Simulation summary

crystal & space group & theory & remark & formation energy referenced to the P4/mmm phases of AgIn$_{6}$Bi and CuIn$_{6}$Bi [meV per atom] \\
\hline
CuAgIn$_{12}$Bi$_{2}$ & I4/mmm & r2SCAN+SOC & doubtful: it includes the strain energy of another functional's geometry & -2.818 \\